formula  space group  case  method  workfunction [eV]
Au3Mg2SnSr3  Amm2, No. 38  (1 1 0) slab, thickness t = 8.2 Å  HSE03  2.90